Computed values

formula & space group & system & functional & remark & result & observed \\
\hline
SnAgTeSe & #160 & - & MACE-MPA-0 (machine-learned potential) & - & lowest optical phonon frequency at Γ (imaginary shown as negative) 67.88 cm⁻¹ & - \\
RuCoAl4 & R-3m & (11-20) surface, 6.1 Å film & DFT-PBEsol & - & density of electronic states g(E) within roughly 0.2 eV on either side of the Fermi level 0.522 states/eV per atom & - \\
AlBN$_2$ & #160 & Si$_\text{N}$ (site 4 of 4), 1 in 16 & DFT-PBEsol & doubtful: it includes the strain energy of another functional's geometry & ΔE$_{sub}$ 6.44 eV & - \\
ordered K$_{0.75}$Li$_{0.25}$Ge & #62 & Na$_\text{K}$ (16-fold site), 1 in 12 & MACE-MPA-0 (machine-learned potential) & - & ΔE$_{sub}$ 0.39 eV & - \\
SnSc$_4$O$_8$ & #12 & neutral v$_\text{O}$ (next to 2 Sc and 1 Sn), 26-atom cell & DFT-PBEsol & - & calculated largest spacing between adjacent energy levels near the Fermi level 2.195 eV; calculated E$_{gap}$ (HOMO-LUMO) 2.195 eV & - \\
GaInAlN3 & C2/m & - & DFT-PBEsol & - & mean nearest-neighbour (NN) distance of indium for a coordination number of 6 2.257 angstrom & - \\
VBiO$_4$ & #125 & - & r2SCAN+rVV10 & - & formation energy -2.12 eV atom⁻¹ & - \\
ordered In$_{0.5}$Ga$_{0.5}$P & #156 & - & DFT-r2SCAN & - & calculated min. direct gap 0.887 eV & In0.5Ga0.5P (alloy, F-43m): band gap = 1.9 eV (298 K, direct, random alloy (disordered Ga/In)) \\